Ti6Pt7Al16 [No. 225], Ag_Pt center (site 1 of 2), on 1 of 7 sublattice sites by MACE-MPA-0 (machine-learned potential) -> substitution energy 3.30 eV
CdHgS2 [No. 26], Te_S center (site 2 of 2), on 1 of 16 sublattice sites by DFT-r2SCAN -> substitution energy 0.50 eV
PtS [No. 131], Pt-site vanadium, on 1 of 16 sublattice sites by DFT-HSE06 (remark: doubtful: it includes the strain energy of another functional's geometry) -> substitution energy -0.91 eV
WAs2 [No. 12], Te_As center (6-fold site), on 1 of 24 sublattice sites by DFT-HSE06 (remark: doubtful: it includes the strain energy of another functional's geometry) -> substitution energy 1.64 eV
V3Cr3Mn2 [No. 47], Sn_Cr center (next to 2 Cr and 6 V), on 1 of 12 sublattice sites by DFT-HSE06 -> substitution energy 0.03 eV
RhPdGa [I4mm], Au substituting for Pd, 1 in 9 by DFT-HSE06 -> substitution energy 0.61 eV
InBP2 [No. 156], Fe_In center (site 1 of 2), on 1 of 8 sublattice sites by WC (remark: doubtful: it includes the strain energy of another functional's geometry) -> substitution energy -2.03 eV
Ti2Ir6B [No. 225], Nb_Ti center, on 1 of 8 sublattice sites by DFT (LDA) (remark: doubtful: it includes the strain energy of another functional's geometry) -> substitution energy 0.82 eV
Hf3ZrCN2 [No. 160], Cl_N center (next to 6 Hf), on 1 of 8 sublattice sites by DFT-r2SCAN (remark: doubtful) -> substitution energy 3.63 eV
Ca2CuO3 [No. 71], Ga_Cu center, on 1 of 5 sublattice sites by DFT-r2SCAN -> substitution energy -0.95 eV
Pt2ZnGa2 [No. 164], Cu_Zn center, on 1 of 6 sublattice sites by WC (remark: doubtful: it includes the strain energy of another functional's geometry) -> substitution energy 0.77 eV
4H-SnS2 [No. 186], Rh_Sn center, on 1 of 8 sublattice sites by OFR2 (remark: doubtful: it includes the strain energy of another functional's geometry) -> substitution energy 0.37 eV
La6Rh2CoAu [No. 146], Ir_Rh center (next to 1 Au and 6 La), on 1 of 8 sublattice sites by DFT-HSE06 -> substitution energy 0.05 eV
Ga3AlP2Sb2 [C2], Se substituting for P, 1 in 8 by r2SCAN-L (remark: doubtful: it includes the strain energy of another functional's geometry) -> substitution energy 0.65 eV
In2GaBAs4 [No. 25], C_As center (next to 2 B), on 1 of 16 sublattice sites by r2SCAN+D4 -> substitution energy 1.74 eV
Sc4CuC2Sb [No. 187], Pb_Sb center, on 1 of 4 sublattice sites by mBEEF (remark: doubtful: it includes the strain energy of another functional's geometry) -> substitution energy 0.44 eV
L10 AuCu [P4/mmm], V substituting for Cu, 1 in 16 by r2SCAN+rVV10 -> substitution energy 0.29 eV
Ga6Al2N3As5 [No. 1], C_N center (site 2 of 3), on 1 of 6 sublattice sites by DFT-r2SCAN -> substitution energy 1.86 eV
Nb2CuZn3 [No. 194], Li_Zn center, on 1 of 18 sublattice sites by N12 (remark: doubtful: it includes the strain energy of another functional's geometry) -> substitution energy 1.02 eV
NbRh [Pmma], Hf substituting for Nb (site 2 of 2), 1 in 12 by DFT-PBEsol -> substitution energy -0.40 eV
Ti8C4O3 [No. 12], Ge_C center (site 3 of 3), on 1 of 8 sublattice sites by r2SCAN+SOC (remark: doubtful: it includes the strain energy of another functional's geometry) -> substitution energy 4.23 eV
HgCdSTe [R3m], P substituting for S, 1 in 7 by DFT-PBEsol -> substitution energy 1.09 eV
Cu2Ga2SeTe3 [C2], Pb substituting for Ga, 1 in 8 by r2SCAN+SOC (remark: doubtful: it includes the strain energy of another functional's geometry) -> substitution energy 1.27 eV
Y3Zr3TaN8 [R-3m], Pb substituting for Zr, 1 in 12 by optB88-vdW (remark: doubtful: it includes the strain energy of another functional's geometry) -> substitution energy 6.64 eV